Crystal & Space group & System & Theory & Remark & Result \\
\hline
BiLa$_3$O$_2$Se & #160 & - & HSE06 & - & computed direct band gap 0.91 eV; computed band gap with SOC 0.00 eV \\
RuPtAl2 & P4/mmm & - & r2SCAN & - & density ρ 10.63 g cm⁻³; cohesive energy 5.77 eV atom⁻¹; density of states at the Fermi level 0.20 per eV per atom \\
Ca3N2 & C2/m & temperature: 300 & Boltzmann equation in PET-MAD, on a structure that the potential relaxed and DFT didn't & - & mean LTC at 300 K (phonon Boltzmann equation, machine-learned force field) 3.06 W/(m·K); highest principal lattice thermal conductivity at 300 K from the Peierls–Boltzmann equation with a machine-learned force field 3.64 W/(m·K); smallest eigenvalue of κ$_{lat}$ (ML potential, phonon BTE, T = 300 K) 2.44 W/(m·K); highest-to-lowest directional ratio of lattice thermal conductivity κ$_l$ at 300 K obtained by solving the BTE with a machine learning potential (MLP) 1.49; direction-averaged LTC in the isotopically pure limit at 300 K (MLP-based phonon BTE) 3.07 W/(m·K); phonon ⟨Γ/ω⟩ at 300 K (MLIP, BTE) 4.31 % \\
BiLuTe$_3$(101) surface & #70 & - & r2SCAN & - & γ$_{surf}$ 0.25 J/m^2 \\
CdGa$_2$Sb$_4$Sn & #82 & - & HSE06 & without spin-orbit coupling & computed E$_g$ 0.24 eV \\
Mo$_2$O$_6$W & #102 & - & r2SCAN+U & - & heat of formation -2.08 eV atom⁻¹ \\
monazite-type yttrium phosphate & - & - & r2SCAN & - & net spin moment 0.00 Bohr magnetons per atom \\
GeMg$_2$S$_3$ & #164 & - & HSE06+D3 & - & computed E$_g$ 1.70 eV \\
Ge2Si2BrCl & P-3m1 & - & rev-vdW-DF2 & - & density ρ 3.44 g cm⁻³; energy above the convex hull of competing phases 55 meV/atom \\
Cs$_2$Er$_2$O$_{12}$SiW$_2$ & #19 & - & PBE0 & 4f levels left out & computed direct band gap 5.70 eV \\
Ni$_3$Si$_2$(111) surface & #59 & treated as non-magnetic & r2SCAN & - & vacuum work function 4.73 eV \\
Ir2P & Fm-3m & (100) surface & r2SCAN & - & vacuum work function 5.12 eV \\
As$_8$In$_5$Rb$_9$ & #68 & - & r2SCAN+rVV10 & - & net spin moment 0.00 Bohr magnetons per atom \\
TeTi$_3$ & #223 & - & r2SCAN+rVV10 & the magnetic order is undecided & net spin moment 0.34 Bohr magnetons per atom \\
LaNb$_4$O$_6$ & #123 & - & r2SCAN & - & net spin moment 0.00 Bohr magnetons per atom \\
C$_2$CaSi$_2$ & #166 & - & HSE06 & - & computed E$_g$ 0.27 eV \\
As$_3$KSi$_2$ & #15 & temperature: 300 & r2SCAN & - & phonon thermal conductivity along the c axis at 300 K from r2SCAN Boltzmann transport calculations 0.42 W/(m·K) \\
inverse spinel nickel gallate & #74 & - & r2SCAN+U & - & compression modulus 193 GPa \\
Ba$_2$C$_6$F$_3$ & #164 & - & r2SCAN & - & compression modulus 119 GPa \\
BaPTe$_3$ & #14 & - & r2SCAN & - & modulus of rigidity (G) 8 GPa; elastic modulus 22 GPa \\
Zr2CS MAX phase & P63/mmc & - & PBEsol & - & heat of formation -1.49 eV atom⁻¹ \\
Ba$_2$FHfO$_4$Rb & #140 & - & HSE06 & - & computed E$_g$ 5.55 eV \\
Mg2ZnS3 & Imm2 & - & r2SCAN & - & net spin moment 0.00 Bohr magnetons per atom \\
Au$_2$CuTe$_4$V & #111 & temperature: 600, bands: hse06, carriers: holes, doping: 19 & phonons at Γ and the response to a field (r2SCAN) & - & total (electronic + ionic) dielectric constant passed to AMSET 12.4; effective polar optical phonon energy ħω_po 10 meV \\